Cd$_{2}$Zn$_{3}$S$_{2}$Te$_{3}$(11-20) slab in R3m, rhombohedral, 8.4 Å thick film | HISS | computed band gap 2.7 eV
CSi$_{7}$(100) slab in C2/m, monoclinic, 7.5 Å thick film | r²SCAN | surface energy -0.1 J/m²
MnFe$_{3}$Co$_{2}$(100) slab in Cmmm, orthorhombic, 7.9 Å thick film | r²SCAN | density of states within about 0.2 eV of the Fermi level 0.636 states/eV per atom | spin polarisation near the Fermi level -58.46 % | largest spin moment on one atom 3.857 μB
CdBi2PbO6 in R3, P substituting for O (site 1 of 2), 1 in 24 | LDA | net spin moment of the cell 1 μB | largest spin moment on one atom 0.549 μB
RbGaSbH(11-20) slab in P3m1, trigonal, 6.5 Å thick film | PET-OMAD-S (machine-learned potential) | surface energy 0.4 J/m²
CaH$_{4}$O$_{2}$Br$_{2}$ in C2/m, monoclinic | r2SCAN0 | median energy of the optical transitions 11.30 eV
Fe$_{6}$Ga in C2/m, monoclinic | PBEsol | volume 11 Å³ per atom
Co$_{3}$Ni$_{2}$Cu$_{5}$ in P3m1, trigonal | PET-OMat-S (machine-learned potential) | shear modulus (Hill average) 66.23 GPa | Young's modulus (Hill average) 175.5 GPa | elastic constant C11 272.8 GPa | elastic constant C12 135.7 GPa | elastic constant C13 96.95 GPa | elastic constant C33 295.8 GPa
GeTe, Br$_\text{Te}$ (2-fold site) in a sheet, 1 in every 16 substituted | PBEsol | lattice constant a 4.576 Å | lattice constant b 8.639 Å | height between the outermost atoms 3.574 Å | mean distance from the doped site to its 2 nearest neighbours 2.709 Å | change in area per atom -0.199 %
CaPuO$_{4}$ in R-3m, rhombohedral, neutral V$_\text{O}$ (10-fold site), 24-site supercell | PBEsol+SOC (remark: doubtful) | density of states within about 0.4 eV of the Fermi level 0.598 states/eV per atom
Nb$_{4}$VN$_{5}$ in P-6m2, hexagonal, neutral Vac$_\text{V}$, 40-site supercell | HSE06 | density of states within about 0.4 eV of the Fermi level 0.169 states/eV per atom | spin polarisation near the Fermi level 7.83 % | net spin moment of the cell 2.032 μB | largest spin moment on one atom 0.751 μB
Ba$_{2}$SrSeO$_{6}$ in Fm-3m, cubic, As$_\text{O}$, 1 in every 24 substituted | r²SCAN | substitution energy 7.1 eV
Li$_{2}$BaSrBi$_{2}$ in C2/m, monoclinic | LC-ωPBE | volume 31 Å³ per atom
Hf4Zr2GaBi2 in Amm2 | PET-OMAD-S (machine-learned potential) | bulk modulus 106 GPa
EuFe$_{2}$P$_{2}$(101) slab in I4/mmm, tetragonal, 3.5 Å thick film | r²SCAN | surface energy 1.2 J/m²
Nb$_{2}$FePtSn$_{2}$ in I-42d, tetragonal, neutral Nb$_\text{Fe}$, 24 atoms per supercell, pure elements as reference | PET-OMat-S (machine-learned potential) | defect formation energy 3.2 eV